Task: estimate the PET-OMat-S (machine-learned potential) result for Sn2GeSi5 (P3m1) (remark: without LO-TO splitting).
Answer: highest phonon wavenumber at q = 0 (without LO–TO splitting) 443 cm-1

Q: What does PET-OMAD-S (machine-learned potential) give for RbCa2Cl5 (Immm) (shear strain of +3.6% between the [010] and [100] directions) (remark: without LO-TO splitting)?
A: The highest phonon wavenumber at q = 0 (without LO–TO splitting) is 252 cm-1.